H interstitial near the o-Hf0.5Zr0.5O2(100)/a-SiO2 interface, 1.8 Å into the amorphous SiO2 from interface 1, bonded to 1 O at charge +1, bonded to 1 Si at charge -1 by HSE06 hybrid DFT (remark: one site in one model; shallow levels aren't counted) => most stable charge state for E_F at the valence band maximum of orthorhombic Hf0.5Zr0.5O2 1 e, favored charge state at E_F = E_C of orthorhombic Hf0.5Zr0.5O2 -1 e